## interstitial C at the asymmetric 31° grain boundary (-5 -3 4)/(-3 2 1) in θ-CuAl2, site ranked 2 of 95 from the most stable by a learned potential, 0.91 solute atoms per nm²
r2SCAN meta-GGA results
remark: not checked against measurements
segregation energy from its most stable site in bulk CuAl2 (negative if bound): -0.54 eV